Simulation summary

Calculations on an unsupported 6-cation-layer (001) slab cleaved from ferroelectric o-Hf0.5Zr0.5O2 (Pca21) (polar axis ∥ c, Hf–Zr alternating planes, 1×2 cell, 2(OH⁻ on +P face + H⁺ on −P face), 1 Mg on Hf and 1 V_O per 53 Å² cell, dopants at the +P surface, in its outermost cation layer) with r²SCAN+rVV10 (remark: not checked against measurements) yield a Mg dopant solution energy vs. rock-salt MgO taken in and monoclinic HfO2 expelled of 0.328 eV per Mg.
Calculations on a freestanding anatase (I41/amd) TiO2 (101) slab with 6 cation layers ((2×1) slab cell, clean, 1 Mg-for-Ti substitution and 1 V_O per 39 Å² surface unit cell, dopants at the slab centre) with r²SCAN on r²SCAN+rVV10 geometries (remark: not checked against measurements) yield a solution energy (taking up rock-salt MgO and giving off rutile TiO2) of 1.457 eV per Mg and an absolute value of the change in the vacuum potential jump on dopant incorporation of 0.06 eV.